r²SCAN gives Ti3GaC in Pm-3m, #221 a modulus of rigidity (G) of 106 GPa, a Young modulus of 261 GPa, a Poisson's ratio σ of 0.24, a crystal density of 5.25 g/cm3, a K of 164 GPa and an A_U of 0.25. r²SCAN gives BaCu(CO3)F2 in Pbcm, #57 a modulus of rigidity (G) of 36.3 GPa, a Young modulus of 92.9 GPa, a Poisson's ratio σ of 0.28, a crystal density of 4.98 g/cm3, a K of 68.8 GPa and an A_U of 0.25. r²SCAN predicts that Sc3IrZn2 in Cmmm has a modulus of rigidity (G) of 50.8 GPa, a Young modulus of 131 GPa, a Poisson's ratio σ of 0.29, a crystal density of 7.14 g/cm3, a K of 105 GPa and an A_U of 1.9. r²SCAN gives TiRh4Zn2Si in P4/mmm, #123 a modulus of rigidity (G) of 85.7 GPa, a Young modulus of 228 GPa, a Poisson's ratio σ of 0.33, a crystal density of 9.66 g/cm3, a K of 223 GPa and an A_U of 0.38. r2SCAN+rVV10 gives AuNbS3 in P21/m, #11 a modulus of rigidity (G) of 18.3 GPa, a Young modulus of 49.1 GPa, a Poisson's ratio σ of 0.34, a crystal density of 6.06 g/cm3, a K of 39.4 GPa and an A_U of 11. r²SCAN predicts that Ca5PdAu4 in P4/mmm, #123 has a modulus of rigidity (G) of 23.5 GPa, a Young modulus of 62.0 GPa, a Poisson's ratio σ of 0.32, a crystal density of 7.88 g/cm3, a K of 56.6 GPa and an A_U of 0.06. r2SCAN+rVV10 gives La8Ir3Te4S in R-3m, #166 a modulus of rigidity (G) of 25.9 GPa, a Young modulus of 68.8 GPa, a Poisson's ratio σ of 0.33, a crystal density of 7.67 g/cm3, a K of 66.7 GPa and an A_U of 0.05. r²SCAN predicts that La3Cu2Zn4 in C2/m, #12 has a modulus of rigidity (G) of 19.3 GPa, a Young modulus of 52.6 GPa, a Poisson's ratio σ of 0.36, a crystal density of 6.81 g/cm3, a K of 61.9 GPa and an A_U of 0.87. r²SCAN predicts that Y2Pt9Zn in P4/mmm, #123 has a modulus of rigidity (G) of 71.0 GPa, a Young modulus of 190 GPa, a Poisson's ratio σ of 0.34, a crystal density of 16.9 g/cm3, a K of 199 GPa and an A_U of 0.34. r²SCAN predicts that Ti2MnIr2ZnAl2 in P-4m2, #115 has a modulus of rigidity (G) of 108 GPa, a Young modulus of 275 GPa, a Poisson's ratio σ of 0.27, a crystal density of 9.83 g/cm3, a K of 203 GPa and an A_U of 0.40. r²SCAN predicts that La4AlSn8 in Pmm2, #25 has a modulus of rigidity (G) of 32.7 GPa, a Young modulus of 82.0 GPa, a Poisson's ratio σ of 0.25, a crystal density of 6.74 g/cm3, a K of 54.5 GPa and an A_U of 0.41. r²SCAN gives Nb6VGa in Pm-3, #200 a modulus of rigidity (G) of 70.2 GPa, a Young modulus of 185 GPa, a Poisson's ratio σ of 0.32, a crystal density of 8.17 g/cm3, a K of 172 GPa and an A_U of 0.11. r2SCAN+rVV10 predicts that spinel magnesium indium selenide has a modulus of rigidity (G) of 21.2 GPa, a Young modulus of 57.1 GPa, a Poisson's ratio σ of 0.34, a crystal density of 5.26 g/cm3, a K of 61.3 GPa and an A_U of 1.8. In experiments on K4MnCl6 (K4CdCl6 type, R-3c), the density is 2.31 g/cm³ (293 K, flotation). r2SCAN+U+rVV10 gives K4MnCl6 in Im-3m a modulus of rigidity (G) of 10.3 GPa, a Young modulus of 25.2 GPa, a Poisson's ratio σ of 0.23, a crystal density of 2.07 g/cm3, a K of 15.5 GPa and an A_U of 0.08. r²SCAN gives LaHfPt in P4/nmm, #129 a modulus of rigidity (G) of 26.5 GPa, a Young modulus of 72.9 GPa, a Poisson's ratio σ of 0.37, a crystal density of 11.2 g/cm3, a K of 96.2 GPa and an A_U of 1.4. r²SCAN gives Y2MgPd2 in P4/mbm, #127 a modulus of rigidity (G) of 26.8 GPa, a Young modulus of 72.3 GPa, a Poisson's ratio σ of 0.35, a crystal density of 6.19 g/cm3, a K of 80.6 GPa and an A_U of 0.56. r²SCAN predicts that rosiaite-type strontium metaantimonate has a modulus of rigidity (G) of 50.2 GPa, a Young modulus of 129 GPa, a Poisson's ratio σ of 0.29, a crystal density of 5.42 g/cm3, a K of 90.4 GPa and an A_U of 1.1. r²SCAN gives Ni3Sb2Te2 in Cm, #8 a modulus of rigidity (G) of 42.9 GPa, a Young modulus of 110 GPa, a Poisson's ratio σ of 0.28, a crystal density of 8.08 g/cm3, a K of 81.5 GPa and an A_U of 0.14. r²SCAN gives SnV4S8 in F-43m, #216 a modulus of rigidity (G) of 38.6 GPa, a Young modulus of 95.3 GPa, a Poisson's ratio σ of 0.24, a crystal density of 3.86 g/cm3, a K of 60.1 GPa and an A_U of 0.25. r²SCAN gives Sr3GeO5 in P-43m, #215 a modulus of rigidity (G) of 34.2 GPa, a Young modulus of 91.0 GPa, a Poisson's ratio σ of 0.33, a crystal density of 4.63 g/cm3, a K of 90.1 GPa and an A_U of 0.94. r2SCAN+rVV10 gives Ca3SbP in Pmmn, #59 a modulus of rigidity (G) of 29.1 GPa, a Young modulus of 72.0 GPa, a Poisson's ratio σ of 0.24, a crystal density of 3.17 g/cm3, a K of 45.0 GPa and an A_U of 0.34. r²SCAN gives La3Ga2Al4 in C2/m a modulus of rigidity (G) of 52.2 GPa, a Young modulus of 124 GPa, a Poisson's ratio σ of 0.19, a crystal density of 4.89 g/cm3, a K of 65.1 GPa and an A_U of 0.22. r²SCAN predicts that HfNb6Sn6 in P6/mmm, #191 has a modulus of rigidity (G) of 79.5 GPa, a Young modulus of 195 GPa, a Poisson's ratio σ of 0.23, a crystal density of 8.83 g/cm3, a K of 119 GPa and an A_U of 0.07. r²SCAN gives CaZnIn in P63/mmc, #194 a modulus of rigidity (G) of 35.9 GPa, a Young modulus of 85.4 GPa, a Poisson's ratio σ of 0.19, a crystal density of 5.12 g/cm3, a K of 41.7 GPa and an A_U of 0.70. r²SCAN predicts that Mn10Ge3Si3 in P-62m, #189 has a modulus of rigidity (G) of 76.4 GPa, a Young modulus of 192 GPa, a Poisson's ratio σ of 0.25, a crystal density of 6.65 g/cm3, a K of 129 GPa and an A_U of 0.46. r²SCAN predicts that BaCu6Te6Se in P2, #3 has a modulus of rigidity (G) of 23.7 GPa, a Young modulus of 61.8 GPa, a Poisson's ratio σ of 0.30, a crystal density of 6.64 g/cm3, a K of 52.7 GPa and an A_U of 0.35. r²SCAN gives Na6ZnSn2 in C2/m a modulus of rigidity (G) of 10.7 GPa, a Young modulus of 26.8 GPa, a Poisson's ratio σ of 0.25, a crystal density of 2.90 g/cm3, a K of 17.4 GPa and an A_U of 2.1. r²SCAN predicts that TiRh2Al3 in P4/mmm, #123 has a modulus of rigidity (G) of 95.4 GPa, a Young modulus of 239 GPa, a Poisson's ratio σ of 0.25, a crystal density of 6.51 g/cm3, a K of 162 GPa and an A_U of 0.72. r2SCAN+rVV10 predicts that La6SiP2Te3 in C2/m, #12 has a modulus of rigidity (G) of 37.0 GPa, a Young modulus of 93.3 GPa, a Poisson's ratio σ of 0.26, a crystal density of 5.81 g/cm3, a K of 65.5 GPa and an A_U of 1.5. r²SCAN predicts that La2Co3IrSi4 in P-4m2, #115 has a modulus of rigidity (G) of 85.9 GPa, a Young modulus of 210 GPa, a Poisson's ratio σ of 0.22, a crystal density of 7.62 g/cm3, a K of 122 GPa and an A_U of 0.67. r2SCAN+U gives Cs2V3O8 in P4bm, #100 a modulus of rigidity (G) of 21.6 GPa, a Young modulus of 55.4 GPa, a Poisson's ratio σ of 0.29, a crystal density of 3.75 g/cm3, a K of 35.8 GPa and an A_U of 1.4. r²SCAN predicts that CaScZnGa in F-43m has a modulus of rigidity (G) of 39.0 GPa, a Young modulus of 95.9 GPa, a Poisson's ratio σ of 0.23, a crystal density of 4.34 g/cm3, a K of 59.3 GPa and an A_U of 0.69.